Simulation summary

| Compound | Symmetry | Case | Method | Result |
|---|---|---|---|---|
| CaPd4Sb4SrTi2 | I-4 | - | DFT-r2SCAN | bulk modulus K 89 GPa |
| O5Se2 | P21/c | - | r²SCAN+D4 | theoretical electronic band gap 3.68 eV |
| Ba3Ca4Li | R-3m | - | DFT-r2SCAN | shear elastic modulus 5 GPa; Young's modulus 13 GPa |
| CdCrTe2 | I-42d | - | DFT-r2SCAN | ΔE_f -0.35 eV/atom |
| HgBe4TeSe3 | Cm | - | DFT-r2SCAN | net magnetic moment μ 0.00 μB per atom |
| AgAu2Na3Se3 | Pnma | - | r²SCANh | mean atomic volume 26.0 Å3/atom |
| Al2CoIrRu2Ti2 | R3m | (11-20) surface plane, without spin polarization | DFT-r2SCAN | surface energy 2.79 J m⁻² |
| Al3B8Ti | P6/mmm | - | DFT-r2SCAN | mean atomic volume 8.5 Å3/atom |